First-principles data

## clean monoclinic HfO₂(1̄11) surface, ligand transfer O* + MoF6 → O-MoF5* + F*, which hands F to a top Hf atom (originally bonded to 6 O), 1.31 nm² cell
r2SCAN+rVV10 results
F-Hf distance at the transition state (a bond that the reaction forms): 2.01 Å
Mo-O distance at the transition state (a bond that the reaction forms): 1.75 Å
Mo-F distance at the transition state (a bond that the reaction breaks): 2.55 Å
lower bound on the transition state's imaginary frequency: 76 cm-1